Simulation summary

CrGe2MoTe6, ultrathin sheet, uniaxially strained in-plane by +2%, normal to a shortest lattice vector
functional: rVV10
largest local spin magnetic moment μ_spin: 3.155 Bohr magnetons

HfO4Sn [P-42_1m, no. 113], +3% axial strain in the [110] direction
functional: SevenNet-0 (machine-learned potential)
cell volume per atom: 13 Å³/atom

AgNi [R-3m, no. 166]
functional: DFT-PBEsol
remark: doubtful
DOS within ~0.2 eV of E_F: 1.074 states/eV per atom
spin polarization ratio near the Fermi energy: -53.30 %

Nb4C2PS [P-6m2], +2.4% biaxial strain in the (0001) plane
functional: DFT-PBE
DOS within ~0.2 eV of E_F: 0.384 states/eV per atom
E_strained − E_unstrained: 13.91 meV atom⁻¹
average in-plane stress (tensile positive): 6.814 GPa

As2BSb [P3m1, no. 156]
functional: rev-vdW-DF2
cell volume per atom: 23 Å³/atom

LuO3Sc [P3m1, no. 156], same cell size and shape as GdScO3
functional: HSEsol
computed minimum direct energy gap: 5.367 eV

Sn5MgO6 [P4mm], +0.75% biaxial strain in the (001) plane
functional: DFT (LDA)
conduction-band effective mass: 0.32 m₀

AlB4Zr [Pmmm, no. 47]
functional: DFT (LDA)
computed band gap: 0.0 eV

CdS6Zn5 [Cm, no. 8], (100) biaxial strain, ε = +2.4%
functional: DFT-PBE
lattice parameter along the a axis: 19.96 Å
unit-cell parameter b: 3.986 Å
unit-cell parameter c: 6.549 Å
density: 4.026 g cm⁻³
average nearest-neighbor distance: 2.383 Å
shortest bond length from S to its first coordination sphere: 2.342 Å

Ru3Si3VZr2 [Amm2, no. 38]
functional: PET-OMat-S (machine-learned potential)
compression modulus: 187 GPa

Mg2SSe [R-3m, no. 166]
functional: DFT-PBEsol
density: 3.533 g cm⁻³
average nearest-neighbor distance: 2.640 Å
lattice parameter along the a axis: 3.757 Å
unit-cell parameter c: 18.41 Å
Mg-site bond length averaged over the 6 nearest neighbours: 2.657 Å

SeTi [Pnma, no. 62], +0.8% axial strain in the [100] direction
functional: DFT-PBEsol
DOS within ~0.2 eV of E_F: 0.530 states/eV per atom
E_strained − E_unstrained: 0.257 meV atom⁻¹
σ_uniaxial (tensile > 0): 0.744 GPa